With LDA, we obtain for Cd3STe2 [No. 44] (constrained to the Hg3STe2 lattice) an average electron effective mass of 0.05 m₀.
Calculations on ZnMg5S2Te4 [No. 8] with GGA-PBEsol yield an average electron effective mass of 0.19 m₀.
With vdW-DF-cx, we obtain for C13H12Cl2N2OZn [No. 2] (pressurized to 2 GPa) an average electron effective mass of 5.03 m₀.
With HSE06+D3, we obtain for C6Br6 [P21/c] (+0.75% biaxial strain in the (100) plane) an average electron effective mass of 0.61 m₀.
Calculations on SnCaBr4 [No. 12] with r²SCAN+rVV10 yield an average electron effective mass of 0.57 m₀.
Calculations on CuC2N3 [No. 63] with r²SCAN+D3(BJ) yield an average electron effective mass of 0.37 m₀.
With r²SCAN, we obtain for Sb2SeO6 [No. 68] an average electron effective mass of 0.59 m₀.
Calculations on CsAlS2 [C2/c] (on the lattice of CsAlSe2) with AM05 yield an average electron effective mass of 0.35 m₀.
With WC, we obtain for Ta2Li2SeTe3 [No. 156] (pressurized to 2 GPa) an average electron effective mass of 0.42 m₀.
With TPSS, we obtain for Ti2PbBaO6 [No. 25] (remark: doubtful) an average electron effective mass of 0.71 m₀.
With GGA-PBEsol, we obtain for Al5Ga3PAs7 [No. 6] an average electron effective mass of 0.13 m₀.
With TASK, we obtain for C18H10Cl2O2S2 [No. 2] (-3.6% strain along the [100] axis, no transverse cell relaxation) (remark: doubtful) an average electron effective mass of 6.94 m₀.